DFT results

GaInTeS5 [P1, No. 1] by WC (remark: doubtful: it includes the strain energy of another functional's geometry) => In2TeS5–Ga2TeS5 mixing energy (P1 endmembers as reference) 1.538 meV/atom